Calculated properties

Ga3AlN3Sb [Cm]
functional: r²SCAN
crystal density: 5.712 g/cm³
nearest-neighbor distance averaged over all atoms: 2.029 Å
unit-cell parameter a: 7.064 Å
lattice constant b: 6.989 Å
length of lattice vector c: 5.851 Å
interaxial angle β in the conventional cell: 126.4 deg

rhombohedral Zr2GeC [R-3m]
functional: vdW-DF3-opt1
DOS within ~0.2 eV of EF: 0.422 states/eV per atom
mean Fermi velocity ⟨vF⟩: 5.071 10⁵ m/s

cubic perovskite BaMoO3, +3.6% (001) biaxial strain
functional: r²SCAN
lowest optical phonon frequency at Γ (imaginary shown as negative): 126.3 cm-1

tetragonal Mo5PtAl2 [P-4m2], keeping the Mo5CuAl2 lattice
functional: HISS
computed band-gap energy: 0.00 eV

orthorhombic LiInSSe [I212121], +3% [100] uniaxial strain, lateral dimensions fixed
functional: r²SCAN
lowest optical phonon frequency at Γ (imaginary shown as negative): 78.83 cm-1
mean electronic dielectric constant ε∞: 4.941
static refractive index n(0) averaged over directions: 2.223

orthorhombic LaMoN3 [Pmc21], -0.8% strain applied along the [010] axis
functional: HSE06
computed Eg^dir: 2.269 eV

cubic FeRuRhGe [F-43m]
functional: HSE12
compression modulus: 244 GPa

monoclinic Be3ZnSeTe3 [Pm], +2% (100) biaxial strain
functional: HISS+SOC
computed band-gap energy: 2.32 eV